bixbyite In2O3 in Ia-3, #206, vacancy-hafnium pair (V_In–Hf_In), minimum-energy configuration at every charge state / DD-r2SCAN (remark: not checked against measurements) / V_rel (q = -2, EF = VBM) 5.0 Å³ / relaxation volume ΔV_rel of the -2 charge state, Fermi energy at the conduction band edge -6.4 Å³ / biaxial strain coefficient of the defect formation energy ((001) plane, tensile positive), lowest value over all orientations, charge state -2, Fermi energy at the valence-band edge -77 meV/% / (dE_f/dε_∥)_max over orientations, (001) biaxial strain, tension positive, q = -2, EF = E_VBM -45 meV/% / minimum ∂E_form/∂ε over orientations, uniaxial tension along [110] with lateral relaxation, charge state -2, Fermi level at Ev -51 meV/% / maximum strain derivative of the defect formation energy over orientations, uniaxial tension along [110], charge state -2, Fermi level at the VBM 15 meV/%
cubic GaP, platinum replacing gallium (Pt_Ga), minimum-energy configuration at every charge state / r2SCAN (remark: the spin is unsure; not checked against measurements) / V_rel (q = -1, EF = VBM) -2.9 Å³ / relaxation volume ΔV_rel of the -1 charge state, Fermi energy at the conduction band edge 0.1 Å³ / biaxial strain coefficient of the defect formation energy ((001) plane, tensile positive), lowest value over all orientations, charge state -1, Fermi energy at the valence-band edge -132 meV/% / (dE_f/dε_∥)_max over orientations, (001) biaxial strain, tension positive, q = -1, EF = E_VBM 94 meV/% / minimum ∂E_form/∂ε over orientations, uniaxial tension along [110] with lateral relaxation, charge state -1, Fermi level at Ev -65 meV/% / maximum strain derivative of the defect formation energy over orientations, uniaxial tension along [110], charge state -1, Fermi level at the VBM 46 meV/%
zinc-blende GaAs, vacancy-nitrogen pair (V_Ga–N_As), minimum-energy configuration at every charge state / DD-r2SCAN / V_rel (q = -3, EF = VBM) -31.0 Å³ / relaxation volume ΔV_rel of the -3 charge state, Fermi energy at the conduction band edge -85.5 Å³ / strain derivative of the defect formation energy, dE_f/dε, for biaxial tension in the (001) plane, q = -3, EF at the VBM 166 meV/% / minimum ∂E_form/∂ε over orientations, uniaxial tension along [110] with lateral relaxation, charge state -3, Fermi level at Ev 55 meV/% / maximum strain derivative of the defect formation energy over orientations, uniaxial tension along [110], charge state -3, Fermi level at the VBM 108 meV/%
diamond cubic Si in Fd-3m, #227, selenium-platinum pair (Se_Si–Pt_Si), minimum-energy configuration at every charge state / r2SCAN / V_rel (q = +2, EF = VBM) 3.2 Å³ / relaxation volume ΔV_rel of the +2 charge state, Fermi energy at the conduction band edge -2.5 Å³ / strain derivative of the defect formation energy, dE_f/dε, for biaxial tension in the (001) plane, q = +2, EF at the VBM -25 meV/% / minimum ∂E_form/∂ε over orientations, uniaxial tension along [110] with lateral relaxation, charge state +2, Fermi level at Ev -73 meV/% / maximum strain derivative of the defect formation energy over orientations, uniaxial tension along [110], charge state +2, Fermi level at the VBM 50 meV/%
cubic ZnSe, sodium interstitial defect (Na_i), at the energy minimum of the migration path / r2SCAN (remark: not checked against measurements) / V_rel (q = +1, EF = VBM) 17.4 Å³ / relaxation volume ΔV_rel of the +1 charge state, Fermi energy at the conduction band edge 27.9 Å³
m-HfO2, titanium-silicon pair (Ti_Hf–Si_Hf), minimum-energy configuration at every charge state / DD-r2SCAN (remark: not checked against measurements) / Ω_rel at q = 0 -3.4 Å³ / biaxial strain coefficient of the formation energy, (001) plane, tensile strain positive, charge state q = 0 198 meV/% / ∂E_form/∂ε for [100] uniaxial loading with free lateral relaxation, tensile strain positive, charge 0 -9 meV/%
Ni2Si in Pnma, #62, sulfur trapped by the nickel vacancy, minimum-energy V_Ni site, S neighbors: 8 Ni, one Si relocated to give Si_Ni + V_Si / r2SCAN (remark: rough, from a coarse k-mesh) / relaxation volume 5.0 Å³
4H-SiC in P63mc, B on Si's site next to vanadium (V, which isn't a vacancy) on Si's site, in its lowest form at each charge / r2SCAN (remark: the pair may not be bound; not checked against measurements) / V_rel (q = -2, EF = VBM) -0.1 Å³ / relaxation volume ΔV_rel of the -2 charge state, Fermi energy at the conduction band edge -0.9 Å³ / strain derivative of the defect formation energy, dE_f/dε, for biaxial tension in the (001) plane, q = -2, EF at the VBM 38 meV/% / minimum ∂E_form/∂ε over orientations, uniaxial tension along [100] with lateral relaxation, charge state -2, Fermi level at Ev 15 meV/% / maximum strain derivative of the defect formation energy over orientations, uniaxial tension along [100], charge state -2, Fermi level at the VBM 16 meV/%
alpha-quartz GeO2 in P3121, Hf on Ge's site next to N on O's site, in its lowest form at each charge / HSE06 (remark: not checked against measurements) / V_rel (q = +1, EF = VBM) 12.2 Å³ / relaxation volume ΔV_rel of the +1 charge state, Fermi energy at the conduction band edge 21.1 Å³
diamond-cubic Ge, substitutional sulfur dopant (S_Ge), minimum-energy configuration at every charge state / r2SCAN / Ω_rel at q = 0 3.5 Å³ / biaxial strain coefficient of the formation energy, (001) plane, tensile strain positive, charge state q = 0 -21 meV/% / dE_f/dε for uniaxial stress ∥ [110] (ε > 0 in tension, q = 0, min. over orientations) -52 meV/% / dE_f/dε for uniaxial stress ∥ [110] (ε > 0 in tension, q = 0, max. over orientations) 32 meV/%
Mo3Al in Pm-3n, #223, helium trapped by the aluminum vacancy, He at a site neighboring 12 Mo / r2SCAN (remark: rough, from a coarse k-mesh) / relaxation volume -2.3 Å³
α-GaN, gallium-cadmium pair (Ga_i–Cd_Ga), minimum-energy configuration at every charge state / r2SCAN (remark: not checked against measurements) / Ω_rel at q = 0 25.9 Å³ / biaxial strain coefficient of the formation energy, (001) plane, tensile strain positive, charge state q = 0 -275 meV/% / dE_f/dε for uniaxial stress ∥ [100] (ε > 0 in tension, q = 0, min. over orientations) -126 meV/% / dE_f/dε for uniaxial stress ∥ [100] (ε > 0 in tension, q = 0, max. over orientations) -76 meV/%
rhombohedral LaAlO3, phosphorus interstitial defect (P_i), at the energy minimum of the migration path / HSE06 (remark: rough, as the host's stress is far from linear; depends on the cell's size; a rival form or path lies close; not checked against measurements) / V_rel (q = -1, EF = VBM) 30.3 Å³ / relaxation volume ΔV_rel of the -1 charge state, Fermi energy at the conduction band edge 31.8 Å³
α-Al2O3, yttrium-germanium pair (Y_Al–Ge_Al), minimum-energy configuration at every charge state / r2SCAN (remark: not checked against measurements) / V_rel (q = +1, EF = VBM) 14.2 Å³ / relaxation volume ΔV_rel of the +1 charge state, Fermi energy at the conduction band edge 22.2 Å³ / strain derivative of the defect formation energy, dE_f/dε, for biaxial tension in the (001) plane, q = +1, EF at the VBM -397 meV/% / linear coefficient of E_f(ε) for uniaxial stress in the [100] direction, ε > 0 in tension, charge state +1, εF at the VBM -140 meV/%
PtAl2 in Fm-3m, #225, iodine interstitial defect (I_i), ground-state site, kick-out geometry with I on the Pt site, I neighbors: 8 Al and 1 Pt, matrix Pt shifted off-lattice / r2SCAN (remark: rough, from a coarse k-mesh) / relaxation volume 27.9 Å³
zinc-blende ZnS in F-43m, #216, silver replacing zinc (Ag_Zn), minimum-energy configuration at every charge state / HSE06 (remark: not checked against measurements) / V_rel (q = +1, EF = VBM) 8.0 Å³ / relaxation volume ΔV_rel of the +1 charge state, Fermi energy at the conduction band edge 18.2 Å³ / biaxial strain coefficient of the defect formation energy ((001) plane, tensile positive), lowest value over all orientations, charge state +1, Fermi energy at the valence-band edge -58 meV/% / (dE_f/dε_∥)_max over orientations, (001) biaxial strain, tension positive, q = +1, EF = E_VBM -17 meV/% / minimum ∂E_form/∂ε over orientations, uniaxial tension along [110] with lateral relaxation, charge state +1, Fermi level at Ev -56 meV/% / maximum strain derivative of the defect formation energy over orientations, uniaxial tension along [110], charge state +1, Fermi level at the VBM -4 meV/%
Cu2O in Pn-3m, #224, phosphorus interstitial defect (P_i), at the energy minimum of the migration path / PBEsol (remark: a rival form or path lies close; not checked against measurements) / V_rel (q = +1, EF = VBM) 10.9 Å³ / relaxation volume ΔV_rel of the +1 charge state, Fermi energy at the conduction band edge 13.8 Å³
α-quartz SiO2 in P3221, As on Si's site next to C on O's site, in its lowest form at each charge / DD-r2SCAN (remark: not checked against measurements) / V_rel (q = -1, EF = VBM) 35.1 Å³ / relaxation volume ΔV_rel of the -1 charge state, Fermi energy at the conduction band edge 14.4 Å³ / strain derivative of the defect formation energy, dE_f/dε, for biaxial tension in the (001) plane, q = -1, EF at the VBM -213 meV/% / minimum ∂E_form/∂ε over orientations, uniaxial tension along [100] with lateral relaxation, charge state -1, Fermi level at Ev -134 meV/% / maximum strain derivative of the defect formation energy over orientations, uniaxial tension along [100], charge state -1, Fermi level at the VBM -19 meV/%
diamond (C), carbon-germanium pair (C_i–Ge_C), minimum-energy configuration at every charge state / DD-r2SCAN (remark: the spin is unsure) / Ω_rel at q = 0 21.3 Å³ / minimum dE_f/dε over defect orientations for biaxial tensile strain in the (001) plane, charge state 0 -1305 meV/% / upper bound over defect orientations of the formation energy change per unit tensile biaxial strain in the (001) plane, defect charge 0 -723 meV/% / dE_f/dε for uniaxial stress ∥ [110] (ε > 0 in tension, q = 0, min. over orientations) -693 meV/% / dE_f/dε for uniaxial stress ∥ [110] (ε > 0 in tension, q = 0, max. over orientations) -337 meV/%
HfSiO4 in I4_1/amd, #141, sulfur interstitial defect (S_i), at the energy minimum of the migration path / HSE06 (remark: not checked against measurements) / V_rel (q = +2, EF = VBM) 11.6 Å³ / relaxation volume ΔV_rel of the +2 charge state, Fermi energy at the conduction band edge 19.5 Å³
wurtzite AlN in P63mc, Mg on Al's site next to S on N's site, in its lowest form at each charge / HSE06 (remark: not checked against measurements) / V_rel (q = +1, EF = VBM) 16.3 Å³ / relaxation volume ΔV_rel of the +1 charge state, Fermi energy at the conduction band edge 23.3 Å³ / strain derivative of the defect formation energy, dE_f/dε, for biaxial tension in the (001) plane, q = +1, EF at the VBM -291 meV/% / minimum ∂E_form/∂ε over orientations, uniaxial tension along [100] with lateral relaxation, charge state +1, Fermi level at Ev -116 meV/% / maximum strain derivative of the defect formation energy over orientations, uniaxial tension along [100], charge state +1, Fermi level at the VBM -97 meV/%
periclase (MgO), nitrogen-nitrogen pair (N_O–N_O), minimum-energy configuration at every charge state / r2SCAN (remark: not checked against measurements) / V_rel (q = -1, EF = VBM) 7.0 Å³ / relaxation volume ΔV_rel of the -1 charge state, Fermi energy at the conduction band edge -2.8 Å³
beta-Si3N4 in P63/m, Hf on Si's site next to Mg on Si's site, in its lowest form at each charge / DD-r2SCAN (remark: not checked against measurements) / V_rel (q = -1, EF = VBM) 19.5 Å³ / relaxation volume ΔV_rel of the -1 charge state, Fermi energy at the conduction band edge 17.2 Å³
HfZrO4 in Pc, #7, vacancy-lanthanum pair (V_O–La_Zr), ordered alloy, ground-state structure in each charge state / DD-r2SCAN (remark: not checked against measurements) / Ω_rel at q = 0 8.2 Å³